Simulation summary

Cu on Ru's site in amorphous Ru50Zr50, mean over sites | r2SCAN (remark: a learned potential made the glass) | q_Bader(Cu): -0.87 e | Bader region volume of the Cu atom: 17.1 Å^3 | magnetic moment on Cu: 0.0 μB | minimum interatomic distance to Cu: 2.66 Å